Simulation summary

| Compound | Case | Method | Shortest bond length W-W [Å] | Longest bond length W-W [Å] | Bond length W-C (to the adsorbate) [Å] |
|---|---|---|---|---|---|
| adsorbate-free W(110) | surface W atom (bonded to 10 W, and to 2 C of the adsorbate; 0.1 Å above the adsorbate-free surface's top heavy atom) beside intact adsorbed 1,3-dimethylimidazol-2-ylidene, coverage 0.88 per nm² | r2SCAN+rVV10 | 2.73 | 3.21 | 2.36 |